Simulation summary

Compound	Symmetry	Case	Theory	Remark	Result	experiment
enargite-type copper(I) tetrathiophosphate	-	biaxial ε∥ = -0.5%, (010) plane	GGA-PBEsol	without LO-TO splitting	highest zone-center phonon frequency 494 cm-1	unstrained Cu3PS4 (Pmn21): highest zone-centre phonon = 539 cm⁻¹ (298 K, A' mode, IR and Raman)
GaAlTeS	P3m1	biaxial ε∥ = -1.6%, (0001) plane	DD-r2SCANH	-	calculated band gap 1.54 eV	-